First-principles data

Q: What does TASK give for interstitial hydrogen near the interface between amorphous HfO2 and monolayer WS2 (5.6 Å from interface 2 in a-HfO2, bonded to 1 O for q = +1 and to 3 Hf for q = -1) (remark: one site in one model; one charge is only metastable; its depth differs with its charge; the same calculation in HSE06 missed its lab check)?
A: The transition level above valence band of monolayer WS2 (+1/-1) is 2.54 eV.